Calculated properties

Task: estimate the rev-vdW-DF2 result for the band of the bend of CH bonded to two C and Ru (mixed with the C-C stretch of CH bonded to two C and Ru; the highest in wavenumber of 6 such; 2 modes per cell) at the reacting site after the step O-H* + RuCpEt(CO)2 → O-Ru(C5H5)(CO)2* + C2H6 on OH-terminated α-cristobalite SiO2(101) with 4.9 single Si-OH groups per nm² (1.6 nm² cell) (remark: not checked against measurements; the product may have lower forms).
Answer: IIR per cell (E ⊥ surface) 6.2 km/mol